crystal & space group & functional & result \\
\hline
Ta$_{3}$RhH & Ama2 & r²SCAN+rVV10 & formation enthalpy -0.27 eV atom⁻¹ \\
RbSiH$_{3}$ & R3m & DFT (r2SCAN) & magnetization M 0.00 μB per atom \\
Cs$_{2}$SnSb$_{2}$ & Ibam & r²SCAN+rVV10 & V/N 46.5 Å³ per atom \\
HgB$_{4}$N$_{4}$ & P-6m2 & optB86b-vdW & formation enthalpy -1.14 eV atom⁻¹ \\
MgBe$_{2}$As$_{2}$ & P-3m1 & r²SCAN, of the electrons alone, at long wavelengths & index of refraction 3.065; optical birefringence 0.016 \\
GaAlN$_{2}$ & P3m1 & hybrid DFT (HSE06) & computed band gap E$_{g}$ 4.21 eV \\
BiPdI & P2$_{1}$3 & DFT (r2SCAN) & V/N 27.5 Å³ per atom \\
PdPtSn$_{4}$ & P4/mmm & DFT (r2SCAN) & 300 K resistivity of 8-nm-wide square nanowires calculated with the r²SCAN functional 20.4 uOhm cm \\